Computed values

Ta3In [#223]; r²SCAN; photon-energy span of the hyperbolic band 0.00 eV; C* (CIE L*C*h) 6; L* value 81; a* value -3; b* 5; minimum plasma energy over polarizations 4.52 eV